DFT results

r2SCAN+rVV10 predicts that W_6/m-ZrO2(-111) (clean surface) (remark: this method missed its lab check; reactions weren't searched for, so a lower one may exist) has an energy of the configuration with broken surface bonds relative to the lowest-energy intact one of -0.12 eV.